DFT results

According to r2SCAN, intermetallic YPd2Zn9 (No. 141) has a modulus of rigidity of 29.1 GPa, an elastic modulus of 80.3 GPa, a Poisson's ratio ν of 0.38, a D_calc of 7.96 g/cm³, a bulk modulus of elasticity of 109 GPa and a universal anisotropy index A^U of 1.8.
According to r2SCAN, Ti4NbIr5 (P4/mmm) has a modulus of rigidity of 95.9 GPa, an elastic modulus of 255 GPa, a Poisson's ratio ν of 0.33, a D_calc of 13.7 g/cm³, a bulk modulus of elasticity of 250 GPa and a universal anisotropy index A^U of 0.31.
According to r²SCAN+rVV10, KSbSeS (No. 2) has a modulus of rigidity of 8.8 GPa, an elastic modulus of 23.0 GPa, a Poisson's ratio ν of 0.31, a D_calc of 3.71 g/cm³, a bulk modulus of elasticity of 18.4 GPa and a universal anisotropy index A^U of 5.9.
At the r2SCAN level, the iron ruthenium phosphide FeRuP4 (No. 10) shows a modulus of rigidity of 158 GPa, an elastic modulus of 373 GPa, a Poisson's ratio ν of 0.18, a D_calc of 5.70 g/cm³, a bulk modulus of elasticity of 189 GPa and a universal anisotropy index A^U of 0.47.